DFT results

According to Stillinger-Weber (force field), ZnHgSSe (P3m1, No. 156) has a second-order elastic constant C44 of 25.63 GPa, a Poisson's ratio (Voigt–Reuss–Hill average) of 0.323, a longitudinal sound speed in the polycrystalline material of 4.077 km/s, a vt (polycrystal) of 2.083 km/s and a Debye temperature (elastic) of 240.9 K.